Calculated properties

PET-OMat-S+D3(BJ) (machine-learned potential) gives Cd₅STe₄ (Cm, no. 8) an energy of formation of -0.41 eV/atom.

DFT-HSE06 gives KAlTi₂O₆ (potassium aluminum titanium oxide) (C2/c, no. 15) an energy of formation of -3.04 eV/atom.

DFT (LDA) predicts that the Ta-W-Mo compound Ta₃W₂Mo₃ (Immm, no. 71) (remark: doubtful: it includes the strain energy of another functional's geometry) has an energy of formation of -0.16 eV/atom.

DFT-r2SCAN gives the W-Co-Cu-Al compound W₄CoCuAl₁₀ (P4/mmm, no. 123) an energy of formation of -0.15 eV/atom.

DFT-r2SCAN predicts that Cr₃N₂ (chromium nitride) (R3̄c, no. 167) has an energy of formation of -0.31 eV/atom.

PET-OMat-S (machine-learned potential) predicts that the Fe-Ni compound Fe₃Ni₅ (R3m, no. 160) has an energy of formation of 0.01 eV/atom.

rVV10 predicts that MoW2ZrS6Te2 (Imm2) has an energy of formation of -0.78 eV/atom.

PET-OMat-S (machine-learned potential) predicts that CeCoSb2 (P4/nmm) has an energy of formation of -0.63 eV/atom.

r2SCAN+D3(BJ) predicts that MnS₆F₂ (C2/m, no. 12) (remark: not the ground state) has an energy of formation of -0.86 eV/atom.

r2SCAN+D3(BJ)+SOC gives TiNb₂N₃ (titanium niobium nitride) (P6̄m2, no. 187) (remark: doubtful: it includes the strain energy of another functional's geometry) an energy of formation of -1.48 eV/atom.

DFT-r2SCAN predicts that YIr₂GaSi (yttrium iridium gallium silicide) (P4/nmm, no. 129) has an energy of formation of -1.05 eV/atom.

SevenNet-0 (machine-learned potential) gives In₆Al₃GaP₁₀ (indium aluminum gallium phosphide) (C2, no. 5) an energy of formation of -0.35 eV/atom.

PET-OMat-S (machine-learned potential) predicts that the Fe-Co-Ni compound FeCoNi₂ (P3̄m1, no. 164) has an energy of formation of 0.00 eV/atom.

MACE-MPA-0 (machine-learned potential) predicts that the Mn-Co-Al compound Mn₂Co₃Al (Cmmm, no. 65) has an energy of formation of -0.23 eV/atom.

BEEF-vdW predicts that BaAgCuSeS (C2/m) has an energy of formation of -0.93 eV/atom.

DFT-PBEsol predicts that Mo₂P₃As (Cm, no. 8) has an energy of formation of -0.55 eV/atom.

MS-PBEl gives the Zr-Pt-Ag compound Zr₄PtAg (P4/mmm, no. 123) (remark: doubtful: it includes the strain energy of another functional's geometry) an energy of formation of -0.46 eV/atom.

SOGGA predicts that the Ti-Co-Cu compound Ti₂Co₂Cu (P4/mbm, no. 127) has an energy of formation of -0.24 eV/atom.

DFT-r2SCAN gives RaPdO2 (Cmcm) an energy of formation of -1.72 eV/atom.

DFT-PBEsol predicts that the Ta-Nb-W-Co compound TaNbW₂Co₁₂ (Fmm2, no. 42) has an energy of formation of -0.15 eV/atom.

SevenNet-0 (machine-learned potential) gives Mo2CoNi (I4/mmm) an energy of formation of -0.02 eV/atom.

PET-OMat-S (machine-learned potential) gives the Co-Ni-Ag compound CoNi₄Ag₃ (Cmmm, no. 65) an energy of formation of 0.29 eV/atom.

DFT-HSE06 gives Ge₂CSn₃Si₂ (Cm, no. 8) (remark: doubtful: it includes the strain energy of another functional's geometry) an energy of formation of 0.31 eV/atom.

DFT-HSE06 predicts that InGaAl₃Sb₅ (indium gallium aluminum antimonide) (Imm2, no. 44) has an energy of formation of -0.26 eV/atom.

DFT (LDA) gives InScO₃ (indium scandium oxide) (R3m, no. 160) (remark: doubtful: it includes the strain energy of another functional's geometry) an energy of formation of -2.87 eV/atom.

PET-OMat-S (machine-learned potential) predicts that the Ba-Sr-Ir compound Ba₃SrIr₄ (Pm, no. 6) has an energy of formation of -0.22 eV/atom.

DFT-HSE06 gives the Au-Ag-Sn compound AuAg₄Sn (Amm2, no. 38) (remark: doubtful: it includes the strain energy of another functional's geometry) an energy of formation of -0.01 eV/atom.

DFT-r2SCAN predicts that Cu₃AgGe₄P₄S₄ (R3m, no. 160) has an energy of formation of -0.25 eV/atom.

mBEEF gives RbCrSe2 (R-3m) (remark: doubtful: it includes the strain energy of another functional's geometry) an energy of formation of -1.00 eV/atom.

PET-OMat-S (machine-learned potential) gives SrNiGeN (P4/nmm, no. 129) an energy of formation of -0.59 eV/atom.

DFT-HSE06 gives Ba₂Pt₆SiAs (R3̄m, no. 166) (remark: doubtful: it includes the strain energy of another functional's geometry) an energy of formation of -0.87 eV/atom.

MACE-MPA-0 (machine-learned potential) predicts that Y₂TaNbN₄O₂ (Pm, no. 6) has an energy of formation of -1.93 eV/atom.